First-principles data

compound	case	functional	remark	result
hydrogenated amorphous silicon carbonitride (SiCN:H) with 39% H (modelled as Si36N22C28H54)	reaction Si-H + H2 → Si-H + H2 of one molecule with one Si-H bond, at one 1.49 Å bond picked for a low transition state, with the attacked Si bonded to 1 H, 2 N and 1 C, and the leaving H to 1 Si, with the molecule beside it, before it reacts	r²SCAN+rVV10	the glass is a bond-switching model	Bader charge on the attacked Si atom 2.89 e; q<sub>Bader</sub>(leaving H) -0.69 e; Bader charge of the molecule's attacking hydrogen -0.01 e; Bader charge on the transferred H atom 0.00 e
methylated silica glass (SiCOH) with equal numbers of methyl groups and Si atoms (simulation cell Si<sub>22</sub>C<sub>22</sub>O<sub>33</sub>H<sub>66</sub>)	reaction Si-O + HBr → Si-Br + H-O of one molecule with one Si-O bond, at the product geometry following scission of a representative 1.63 Å bond in a 148° Si–O–Si linkage, attacked Si originally attached to 3 O and 1 C, leaving-group O to 2 Si	r²SCAN+rVV10	the glass is a bond-switching model	Bader charge on the attacked Si atom 3.03 e; q<sub>Bader</sub>(leaving O) -1.45 e; atoms-in-molecules (AIM) net charge of the molecule's bromine -0.70 e; Bader charge on the transferred H atom 0.63 e
porous OSG (SiCOH) network of composition Si<sub>27</sub>C<sub>18</sub>O<sub>45</sub>H<sub>54</sub> with three Si atoms for every two methyl groups	reaction Si-CH3 + H2O → Si-OH + CH4 of one molecule with one Si-CH3 bond, product formed by breaking one 1.84 Å Si-C bond singled out for a low TS, attacked Si center bearing 3 O and 1 C, outgoing C attached to 3 H and 1 Si with its other bonds 110°, 111° and 111° from the one that breaks	r²SCAN+rVV10	the glass is a bond-switching model	Bader charge on the attacked Si atom 3.26 e; atoms-in-molecules (AIM) net charge of the molecule's oxygen -1.45 e
vitreous SiO<sub>2</sub>	reaction Si-O + H2S → Si-SH + H-O of one molecule with one Si-O bond, single site picked for low TS energy, d(Si–O) = 1.63 Å, attacked Si coordination 4 O, leaving O coordination 2 Si, ∠Si–O–Si = 117°, results at the TS	r²SCAN+rVV10	a learned potential made the glass	Bader charge on the attacked Si atom 3.14 e; q<sub>Bader</sub>(leaving O) -1.54 e; atoms-in-molecules (AIM) net charge of the molecule's sulfur -0.45 e; Bader charge on the transferred H atom 0.48 e
hydrogenated amorphous silicon carbide (SiC:H) with 42% H (modelled as Si40C44H60)	reaction Si-Si + NH3 → Si-NH2 + H-Si of one molecule with one Si-Si bond, at one 2.21 Å bond picked as typical, with the attacked Si bonded to 1 H, 2 C and 1 Si, and the leaving Si to 3 C and 1 Si at angles of 88°, 100° and 115° to the bond, at the transition state	r²SCAN+rVV10	the glass is a bond-switching model; other bonds change too; the attacked bond doesn't fully break	Bader charge on the attacked Si atom 2.55 e; q<sub>Bader</sub>(leaving Si) 2.30 e; atoms-in-molecules (AIM) net charge of the molecule's nitrogen -1.42 e; Bader charge on the transferred H atom -0.39 e
vitreous Si<sub>4</sub>O<sub>5</sub>N<sub>2</sub>	reaction Si-N + H2O → Si-OH + H-N of one molecule with one Si-N bond, at one 1.73 Å bond picked as typical, with the attacked Si bonded to 2 O and 2 N, and the leaving N to 3 Si at angles of 131° and 131° to the bond, in the product	r²SCAN+rVV10	a learned potential made the glass; the attacked bond doesn't fully break	Bader charge on the attacked Si atom 3.22 e; q<sub>Bader</sub>(leaving N) -1.99 e; atoms-in-molecules (AIM) net charge of the molecule's oxygen -1.45 e; Bader charge on the transferred H atom 0.45 e
SiBCN (amorphous, 8 at% H, model formula Si<sub>28</sub>B<sub>24</sub>N<sub>54</sub>C<sub>8</sub>H<sub>10</sub>)	reaction Si-N + NH3 → Si-NH2 + H-N of one molecule with one Si-N bond, at one 1.67 Å bond picked as typical, with the attacked Si bonded to 3 N and 1 C, and the leaving N to 3 Si at angles of 124° and 140° to the bond, before the molecule comes	r²SCAN+rVV10	the glass is a bond-switching model	Bader charge on the attacked Si atom 2.98 e; q<sub>Bader</sub>(leaving N) -2.33 e
OSG (SiCOH) with a Si-CH<sub>2</sub>-Si to Si-O-Si ratio of 1:3 (Si<sub>32</sub>C<sub>16</sub>O<sub>48</sub>H<sub>32</sub> cell)	reaction Si-O + HCl → Si-Cl + H-O of one molecule with one Si-O bond, at the TS geometry for scission of a representative 1.62 Å bond in a 142° Si–O–Si linkage, attacked Si attached to 3 O and 1 C, leaving-group O to 2 Si	r²SCAN+rVV10	the glass is a bond-switching model; the highest of 2 saddles; the attacked bond doesn't fully break; a higher saddle may lie on the way	Bader charge on the attacked Si atom 3.09 e; q<sub>Bader</sub>(leaving O) -1.56 e; atoms-in-molecules (AIM) net charge of the molecule's chlorine -0.75 e; Bader charge on the transferred H atom 0.68 e
amorphous SiO<sub>2</sub> network averaging 1/6 OH group per Si atom (model stoichiometry Si<sub>36</sub>O<sub>75</sub>H<sub>6</sub>)	reaction Si-O + NH3 → Si-NH2 + H-O of one molecule with one Si-O bond, for one 1.61 Å bond taken as typical, leaving O linking 2 Si at 156°, attacked Si 4-fold coordinated by O, before uptake of the gas molecule	r²SCAN+rVV10	the glass is a bond-switching model	Bader charge on the attacked Si atom 3.27 e; q<sub>Bader</sub>(leaving O) -1.63 e
hydrogenated amorphous silicon nitride (SiN:H) with 20% H (modelled as Si44N62H26)	reaction Si-N + NH3 → Si-NH2 + H-N of one molecule with one Si-N bond, at one 1.75 Å bond picked as typical, with the attacked Si bonded to 4 N, and the leaving N to 3 Si at angles of 116° and 125° to the bond, at the transition state	r²SCAN+rVV10	the glass is a bond-switching model; the attacked bond doesn't fully break	Bader charge on the attacked Si atom 3.11 e; q<sub>Bader</sub>(leaving N) -2.16 e; atoms-in-molecules (AIM) net charge of the molecule's nitrogen -1.45 e; Bader charge on the transferred H atom 0.49 e
amorphous Si2N2O	reaction Si-O + HBr → Si-Br + H-O of one molecule with one Si-O bond, at one 1.62 Å bond picked for a low transition state, with the attacked Si bonded to 2 O and 2 N, and the leaving O to 2 Si at an angle of 120° to the bond, at the transition state	r²SCAN+rVV10	a learned potential made the glass; the attacked bond doesn't fully break; a higher saddle may lie on the way	Bader charge on the attacked Si atom 3.12 e; q<sub>Bader</sub>(leaving O) -1.56 e; atoms-in-molecules (AIM) net charge of the molecule's bromine -0.63 e; Bader charge on the transferred H atom 0.60 e
hydrogen-free a-SiOC containing 9 at.% carbon (Si<sub>42</sub>C<sub>10</sub>O<sub>64</sub> cell)	reaction Si-O + NH3 → Si-NH2 + H-O of one molecule with one Si-O bond, at the product geometry following scission of a representative 1.66 Å bond in a 129° Si–O–Si linkage, attacked Si originally attached to 3 O and 1 C, leaving-group O to 2 Si	r²SCAN+rVV10	the glass is a bond-switching model	Bader charge on the attacked Si atom 3.13 e; q<sub>Bader</sub>(leaving O) -1.52 e; atoms-in-molecules (AIM) net charge of the molecule's nitrogen -1.66 e; Bader charge on the transferred H atom 0.66 e
SiOCN (amorphous, 11 at% H, model formula Si<sub>40</sub>O<sub>40</sub>N<sub>18</sub>C<sub>10</sub>H<sub>14</sub>)	reaction Si-N + H2O → Si-OH + H-N of one molecule with one Si-N bond, at one 1.76 Å bond picked as typical, with the attacked Si bonded to 2 O and 2 N, and the leaving N to 3 Si at angles of 119° and 124° to the bond, in the product	r²SCAN+rVV10	the glass is a bond-switching model	Bader charge on the attacked Si atom 3.19 e; q<sub>Bader</sub>(leaving N) -1.99 e; atoms-in-molecules (AIM) net charge of the molecule's oxygen -1.48 e; Bader charge on the transferred H atom 0.47 e
FSG (SiOF) with 7 at.% F (modeled as Si<sub>36</sub>F<sub>8</sub>O<sub>68</sub>)	reaction Si-O + H2O → Si-OH + H-O of one molecule with one Si-O bond, at one 1.62 Å bond picked for a low transition state, with the attacked Si bonded to 1 F and 3 O, and the leaving O to 2 Si at an angle of 135° to the bond, with the molecule beside it, before it reacts	r²SCAN+rVV10	the glass is a bond-switching model	Bader charge on the attacked Si atom 3.28 e; q<sub>Bader</sub>(leaving O) -1.63 e; atoms-in-molecules (AIM) net charge of the molecule's oxygen -1.24 e; Bader charge on the transferred H atom 0.63 e